YNi₂CuGa₄ (space group No. 166) was studied in PET-OMat-S (machine-learned potential), where its cell volume per atom equals 15.7 Å³/atom. Ag₂AlGaS₄ (space group No. 12) was studied in GGA-PBEsol (remark: doubtful), where its hole effective mass (harmonic mean over directions) equals 0.580 m0. Pb substituting for In (site 3 of 4) in Y₃ScIn₄N₈ (space group No. 8) (1 of 8 replaced) was studied in HSE06 hybrid DFT, where its substitution energy E_sub equals 2.33 eV. Pd₅Te(010) (space group No. 12) (4.0 Å thin film) was studied in HSE06 hybrid DFT, where its calculated E_gap equals 0.00 eV. In experiments on bulk Pd5Te (phase not stated), the band gap is 0 eV (a metal, no gap). Y₃Au₂Ge₄(110) (space group No. 12) (8.0 Å thin film) was studied in r2SCAN meta-GGA, where its work function Φ equals 3.58 eV. Within GGA-PBEsol, In substituting for Ca in LiCaAlN2 (space group P21/c) (1 in 8) (remark: doubtful) is found to have a net spin magnetization integrated over the cell of 0.333 μ_B and a maximum local spin moment of 0.051 μ_B. Within r2SCAN meta-GGA, neutral interstitial Hf in VHf₃TaS₁₀ (space group No. 156) (45-site supercell, all Δμ = 0 relative to the elemental phases) (remark: doubtful: it includes the strain energy of another functional's geometry) is found to have a formation energy E_f of -1.20 eV. A sheet of TiSnPtSe6 (space group P312) (2 layers) was studied in DFT-LDA (remark: doubtful: the gap is so narrow that the bands may be inverted), where its hole effective mass (harmonic mean over directions) equals 0.228 m0. MgIrO₄ (space group No. 14) was studied in GGA-PBEsol, where its average DOS within approximately ±0.4 eV of the Fermi level equals 0.656 states/eV per atom. Neutral interstitial Cu in Mg₂Zn₃S₄Te (space group No. 8) (supercell size: 30 atoms) was studied in GGA-PBEsol (remark: doubtful: the moment doesn't fit the electron count, so bands are partly filled on this k-mesh), where its net spin magnetization integrated over the cell equals 0.875 μ_B and its maximum local spin moment equals 0.059 μ_B. Fe₆ZrGe₄ (space group No. 166) was studied in SOGGA (remark: not the ground state), where its average DOS within approximately ±0.4 eV of the Fermi level equals 0.942 states/eV per atom, its spin polarization around the Fermi energy equals -23.49 % and its maximum local spin moment equals 2.265 μ_B. FePd₅(010) (space group No. 65) (5.7 Å thin film) was studied in HSE06 hybrid DFT, where its average DOS within approximately ±0.2 eV of the Fermi level equals 0.324 states/eV per atom, its spin polarization around the Fermi energy equals -43.24 % and its maximum local spin moment equals 3.851 μ_B. Within MACE-MPA-0 (machine-learned potential), Al substituting for Co in Ir₃Co (space group No. 187) (1 of 9 replaced) is found to have a substitution energy E_sub of -1.76 eV. Within MACE-MPA-0+D3(BJ) (machine-learned potential), a neutral S vacancy (site 2 of 4) in HfSnS4 (space group P-3m1) (36-atom cell, from the pure elements) is found to have a formation energy E_f of 3.55 eV. Within r2SCAN meta-GGA, a neutral H interstitial in Ni (space group Fm-3m) (27-atom cell) is found to have a largest host-atom relaxation distance of 0.036 angstrom. Within MACE-MPA-0 (machine-learned potential), PtAl₄Si (space group No. 166) is found to have an E_form of -0.46 eV atom⁻¹. Within GGA-PBEsol, a neutral Mn-on-Pd antisite (next to 2 Mn and 10 Pd) in MnPd8 (space group I4/mmm) (27-atom cell, Mn-rich) is found to have a formation energy E_f of -0.59 eV. Within HSE06 hybrid DFT, a neutral As-on-Mg antisite (12-fold site) in MgPd4As2 (space group P1) (28-atom cell, from the pure elements) (remark: doubtful: it includes the strain energy of another functional's geometry) is found to have a formation energy E_f of 1.42 eV. As substituting for O in scheelite-type calcium molybdate (space group No. 88) (1 of 16 replaced) was studied in r2SCAN meta-GGA, where its net spin magnetization integrated over the cell equals 1 μ_B and its maximum local spin moment equals 0.358 μ_B. Within r2SCAN meta-GGA, a slab cut parallel to the (100) plane of AuGeTe₄ (thickness: approx. 10 Å, indexing: ordered cell, substitution: Se for outermost Te) is found to have a calculated E_gap of 0.00 eV. Within HSE06 hybrid DFT, a neutral Y vacancy (12-fold site) in Y6GaBi2 (space group P-62m) (27-atom cell, from the pure elements) (remark: doubtful: it includes the strain energy of another functional's geometry) is found to have a formation energy E_f of 1.60 eV. Within r²SCAN+rVV10+SOC, Sc₃Pd₂In₃ (space group No. 189) is found to have an average DOS within approximately ±0.2 eV of the Fermi level of 0.561 states/eV per atom. The (101) surface of Sm2Ti2O5S2 (space group I4/mmm) (7.5 Å film) was studied in GGA-PBEsol, where its E_surf equals 0.87 J m-2. Within r2SCAN meta-GGA, Zr₃Ti₃SiAs₂ (space group No. 189) is found to have an a-axis length of 6.960 angstrom, a unit cell dimension c of 3.778 angstrom, a ρ of 6.235 g cm⁻³, an average distance from each atom to its closest neighbor of 2.667 angstrom and a shortest interatomic distance of 2.529 angstrom. Within GGA-PBEsol, V₃Mo₃Al (space group No. 2) is found to have a cell volume per atom of 14.2 Å³/atom. PtNi₂B (space group No. 63) was studied in AM05, where its average DOS within approximately ±0.4 eV of the Fermi level equals 0.709 states/eV per atom. Within HISS, Sb substituting for Sn (site 3 of 3) in Sn₅Te₇ (space group No. 164) (20% Sb doping) is found to have an average DOS within approximately ±0.4 eV of the Fermi level of 0.424 states/eV per atom. Within HSE06 hybrid DFT, a neutral Mg antisite on the Cd site (site 2 of 2) in Mg₃Cd₃Zn₂O₈ (space group No. 38) (32-site supercell, all Δμ = 0 relative to the elemental phases) (remark: doubtful: it includes the strain energy of another functional's geometry) is found to have a formation energy E_f of -3.27 eV. Fe₄Pt₄Ni(100) (space group No. 139) (8.1 Å thin film) was studied in HSE06 hybrid DFT (remark: doubtful: the run may have ended in a false, metastable or unconverged electronic or spin state), where its net magnetization equals 1.74 Bohr magnetons per atom. YScAsTe(112̄0) (space group No. 160) (4.0 Å thin film) was studied in HSEsol, where its average DOS within approximately ±0.2 eV of the Fermi level equals 0.526 states/eV per atom. Y₃CuAl₃Si₂(101̄0) (space group No. 189) (11.9 Å thin film) was studied in GGA-PBEsol, where its work function Φ equals 3.01 eV. In₂Al₂NP₃(112̄0) (space group No. 156) (5.8 Å thin film) was studied in GGA-PBEsol, where its CBM depth below vacuum equals 4.34 eV.